First-principles data

compound & case & functional & remark & result \\
\hline
the reaction SiH3N(CH3)2* → N(CH3)2* + SiH3* on Si-terminated NbSi2(10-12) precovered with 5.2 I per nm² & 1.53 nm² cell & harmonic transition-state theory on r²SCAN+rVV10//rev-vdW-DF2 & the same calculation in rev-vdW-DF2 missed its lab check on clean surfaces' barriers; an adsorbed state may be short-lived; the layer rearranges into a higher form than its reference, and a lower one may exist; may be too fast, as any rise to the separated fragments isn't counted; further bonds break past the saddle & base-10 logarithm of the forward reaction rate constant in s⁻¹ at 200 °C -4.6; base-10 logarithm of the forward reaction rate constant in s⁻¹ at 300 °C -1.8; base-10 logarithm of the forward reaction rate constant in s⁻¹ at 400 °C 0.3 \\
decomposition of adsorbed Ru(CO)$_{5}$ to adsorbed Ru(CO)$_{4}$ and adsorbed CO on Ru(0001) with 10.1 preadsorbed H atoms per nm² & 1.59 nm² of surface per periodic cell & harmonic transition-state theory on r²SCAN+rVV10//rev-vdW-DF2 & the same calculation in rev-vdW-DF2 missed its lab check on clean surfaces' barriers; a ligand is bound by another atom than usual; an adsorbed state may be short-lived; it may split as it lands; the search may have missed a lower arrangement of the layer; may be too fast, as any rise to the separated fragments isn't counted & base-10 logarithm of the forward reaction rate constant in s⁻¹ at 200 °C 9.2; base-10 logarithm of the forward reaction rate constant in s⁻¹ at 300 °C 10.1; base-10 logarithm of the forward reaction rate constant in s⁻¹ at 400 °C 10.8 \\
C$_{2}$H$_{5}$* → CH$_{3}$CH* + H* on the Al-terminated NiAl(100) surface & - & harmonic transition-state theory on RPBE//rev-vdW-DF2 & - & base-10 logarithm of the forward reaction rate constant in s⁻¹ at 200 °C -0.7; base-10 logarithm of the forward reaction rate constant in s⁻¹ at 300 °C 1.6; base-10 logarithm of the forward reaction rate constant in s⁻¹ at 400 °C 3.2; log10 of the reverse rate coefficient in s⁻¹ per surface site at 300 °C, for unit coverages of the reacting species 0.8 \\
the reaction SiI3OCH3* → SiI2OCH3* + I* on Si-terminated HfSi(210) (axes b < c < a) & - & harmonic transition-state theory on RPBE//rev-vdW-DF2 & an adsorbate has partly split; it probably has a faster way to split & base-10 logarithm of the forward reaction rate constant in s⁻¹ at 200 °C 11.8; base-10 logarithm of the forward reaction rate constant in s⁻¹ at 300 °C 12.0; base-10 logarithm of the forward reaction rate constant in s⁻¹ at 400 °C 12.0 \\
*CH$_{2}$CCH(CH$_{2}$)O + *O → *CH$_{2}$CH(O)CCH + *OH on Ir(100) & - & harmonic transition-state theory on optB88-vdW//rev-vdW-DF2 & the same calculation in rev-vdW-DF2 missed its lab check on barriers & log10 of the forward rate coefficient in s⁻¹ per surface site at 200 °C, for unit coverages of the reactants 4.8; log10 of the forward rate coefficient in s⁻¹ per surface site at 300 °C, for unit coverages of the reactants 6.2; log10 of the forward rate coefficient in s⁻¹ per surface site at 400 °C, for unit coverages of the reactants 7.2; log10 of the reverse rate coefficient in s⁻¹ per surface site at 300 °C, for unit coverages of the reacting species 3.8 \\
reaction AlH$_{2}$Cl* → AlHCl* + H* on Al-terminated D023-ZrAl$_{3}$(110) & - & harmonic transition-state theory on optB88-vdW//rev-vdW-DF2 & the same calculation in rev-vdW-DF2 missed its lab check on barriers & base-10 logarithm of the forward reaction rate constant in s⁻¹ at 200 °C 9.9; base-10 logarithm of the forward reaction rate constant in s⁻¹ at 300 °C 10.5; base-10 logarithm of the forward reaction rate constant in s⁻¹ at 400 °C 11.0; log10 of the reverse rate coefficient in s⁻¹ per surface site at 300 °C, for unit coverages of the reacting species 11.9; log10 of the probability of reaction per surface impingement from the gas at 300 °C 0.0 \\
the reaction SiH2I2* → SiH2I* + I* on Ru/Si-terminated CsCl-type RuSi(110) precovered with 14.4 Si per nm² & 0.97 nm² cell & harmonic transition-state theory on RPBE//rev-vdW-DF2 & the reactant is unbound in this method, so this means little & base-10 logarithm of the forward reaction rate constant in s⁻¹ at 200 °C 3.3; base-10 logarithm of the forward reaction rate constant in s⁻¹ at 300 °C 4.9; base-10 logarithm of the forward reaction rate constant in s⁻¹ at 400 °C 6.1 \\
conversion of surface-bound Mo(N(CH$_{3}$)$_{2}$)4 into Mo(CH$_{3}$NCH$_{2}$)(N(CH$_{3}$)$_{2}$)3* and an adsorbed H atom on a (110) molybdenum surface with a coadsorbed CO layer of 9.1 per nm² & 1.75 nm² of surface per periodic cell & harmonic transition-state theory on rev-vdW-DF2 & this method missed its lab check on clean surfaces' barriers; may be too fast, as any rise to the separated fragments isn't counted & base-10 logarithm of the forward reaction rate constant in s⁻¹ at 200 °C 10.7; base-10 logarithm of the forward reaction rate constant in s⁻¹ at 300 °C 11.1; base-10 logarithm of the forward reaction rate constant in s⁻¹ at 400 °C 11.4 \\